Calculated properties

Within r²SCAN+SOC, neutral interstitial La (La_i) in BaLaTi2O5 (space group P4/mmm) (36-atom cell, from the pure elements) (remark: doubtful: it includes the strain energy of another functional's geometry) is found to have a defect formation energy of 8.11 eV. Within r2SCAN meta-GGA, the (11-20) TiPt3Si6 surface (space group P3m1) (3.8 Å film) is found to have a surface energy of 1.33 J/m2. A substitutional Si impurity at the Al site (SiAl) in L21 MnCu2Al (25% Si) was studied in r2SCAN meta-GGA, where its lattice constant a equals 5.884 Å, its mean distance from the doped site to its 8 nearest neighbours equals 2.501 Å and its change in volume per atom equals -1.078 %. the (10-10) Ba3MnSb2O6 surface (space group P-3m1) (10.0 Å film) was studied in HSE06 hybrid DFT, where its ionization energy equals 3.61 eV. Within DFT (PBEsol), URh2Si2 (space group Fmmm) is found to have a density of states within about 0.4 eV of the Fermi level of 1.512 states/eV per atom and a largest spin moment on one atom of 1.652 μB. Measurements on URh2Si2 (ThCr2Si2 type, I4/mmm) find an ordered moment of 2 μB (for U). Within SCAN+rVV10, a neutral Pd vacancy (VPd) in CoPdO3 (space group R-3) (40-atom cell) is found to have a density of states within about 0.4 eV of the Fermi level of 0.520 states/eV per atom. the (001) Ti4Nb2Mo surface (space group P-1) (6.0 Å film) was studied in PET-OMAD-S (machine-learned potential), where its surface energy equals 2.05 J/m2. the (100) In2Te surface (space group Cmcm) (4.3 Å film) was studied in HSE12s (remark: doubtful), where its density of states within about 0.2 eV of the Fermi level equals 0.278 states/eV per atom. Cu substituting for Al in AlB2 (space group P6/mmm) (1 in 18) was studied in r2SCAN meta-GGA (remark: doubtful), where its substitution energy equals 0.63 eV. the (111) Co3Pd surface (space group Pm-3m) (6.2 Å film) was studied in DFT (PBEsol), where its surface energy equals 2.15 J/m2. Ta2Nb2Ir (space group Fmmm) was studied in DFT (PBEsol) (remark: doubtful: it relaxed to a cell whose proportions differ from the given one's by over 8%), where its density of states within about 0.4 eV of the Fermi level equals 0.661 states/eV per atom. Within r2SCAN meta-GGA, the (11-20) PdPt2NiGe2 surface (space group P3m1) (8.0 Å film) is found to have a mean distance to the nearest neighbour of 2.406 Å, a distance between the film's outermost nuclei of 6.149 Å and a shortest distance between two atoms of 2.320 Å.